{"formula": "β-silicon nitride", "case": "Ge_Si-Ti_Si complex", "xc": "HSE06", "complex binding energy for (Ge_Si-Ti_Si)× formed from Ge_Si× + Ti_Si× (energy released on pairing) [eV]": -0.02, "complex binding energy for (Ge_Si-Ti_Si)′ formed from Ge_Si× + Ti_Si′ (energy released on pairing) [eV]": -0.04}
{"formula": "baddeleyite (zirconia)", "case": "La_Zr-La_Zr complex", "xc": "PBE0", "remark": "the host may rearrange around La_Zr–La_Zr(+2); the host may rearrange around La_Zr(+1)", "complex binding energy for (La_Zr-La_Zr)•• formed from La_Zr• + La_Zr• (energy released on pairing) [eV]": 0.74}